Simulation summary

At the r2SCAN level, a dilute Co solute in Ta2N (P-31m) (remark: it replaces Ta) shows a ΔH_soln (at solute saturation) of 2.15 eV, a volume difference relative to the pure host of -3.2 Å³ per solute atom and a magnetic moment of the solute atom of 1.9 μB. At the r2SCAN level, a dilute Ni solute in B2 FeCo (Pm-3m) (remark: it replaces Co) shows a ΔH_soln (at solute saturation) of 0.34 eV, a volume difference relative to the pure host of 0.2 Å³ per solute atom and a magnetic moment of the solute atom of 1.0 μB. According to r2SCAN, dilute-limit Al incorporation in orthorhombic LiYbSb (Pnma) (remark: it replaces Sb) has a ΔH_soln (at solute saturation) of 0.29 eV and a volume difference relative to the pure host of -0.3 Å³ per solute atom. According to r2SCAN, dilute-limit Nb incorporation in hexagonal Mn₃Sn (remark: it replaces Mn) has a ΔH_soln (at solute saturation) of 0.25 eV, a volume difference relative to the pure host of 2.5 Å³ per solute atom and a magnetic moment of the solute atom of 0.8 μB.